Calculated properties

We ran r2SCAN0 on scandium molybdenum oxide (ScMoO4) (#13) and found that its average volume per atom is 11.0 Å³ per atom.

We ran DFT (r2SCAN) on erbium nickel silicide (Er4Ni3Si) (#25) and found that its average volume per atom is 19.8 Å³ per atom.

We ran r2SCAN+rVV10 on praseodymium gallium telluride (Pr3GaTe2) (#70) and found that its average volume per atom is 31.6 Å³ per atom.

We ran DFT (r2SCAN) on potassium dysprosium niobium oxide (K3DyNb2O8) (#164) and found that its average volume per atom is 17.5 Å³ per atom.